Calculated properties

crystal  case  functional  lattice parameter a [Å]  doped-site bond distance d_avg, averaged over the 12 nearest neighbours [Å]  per-atom volume change ΔV/V0 [%]
L12-ordered Au3Cu  Fe_Cu, 1 in 8  r²SCAN  4.017  2.842  0.346